DFT results

[r²SCAN] cubic Cu3CaO4 in Pm-3n: ΔEf = -1.40 eV per atom
[r²SCAN+rVV10] C9H13AgBr2N4S in P-1: ΔEf = -0.12 eV per atom
[r²SCAN+rVV10] RbPbScBr6 in P-31c: ΔEf = -1.65 eV per atom
[r²SCAN] rhombohedral Al13Fe3 in R3c: ΔEf = -0.16 eV per atom
[r²SCAN] Hf3Zr3PtBi2 in P-62m: ΔEf = -0.57 eV per atom
[r²SCAN] tetragonal AgSr2O2F2 in I4/mmm: ΔEf = -2.76 eV per atom
[r²SCAN] Na4Cd3PuO8 in R-3m: ΔEf = -1.83 eV per atom
[r²SCAN+rVV10] monoclinic C14H14N4O4Zn in Cc: ΔEf = -0.28 eV per atom
[r²SCAN+rVV10] orthorhombic BiCa3P in Pnma: ΔEf = -1.22 eV per atom
[r²SCAN] tetragonal Au7AgBa2 in P-4m2: ΔEf = -0.49 eV per atom
[r²SCAN] rhombohedral Pa2NaKO6 in R3: ΔEf = -3.32 eV per atom
[r²SCAN+rVV10] AlI4 in P-1: ΔEf = -0.56 eV per atom